According to HSE12, the uranium technetium carbide UTcC<sub>2</sub> (Pnma) (shear strain of +3% between the [001] and [100] directions) has a theoretical band gap of 0.0 eV.